First-principles data

Crystal; Case; Method; Remark; C_Q(⁷¹Ga) [MHz]
amorphous InGaZnO4 of low density (5.53 g/cm³); "Ga atom (bonded to 4 O; 2.41 Å from the defect) at interstitial H (charge -1; as a hydroxyl; nearest metals Ga at 2.4 Å, In at 2.6 Å, In at 2.7 Å, Ga at 2.7 Å and Ga at 2.9 Å)"; HSE06 on r2SCAN geometries; "such values missed their lab check; a learned potential made the glass; metals trap two of the electrons, and in HSE06 such forms are almost never as stable as charge +1"; 17.4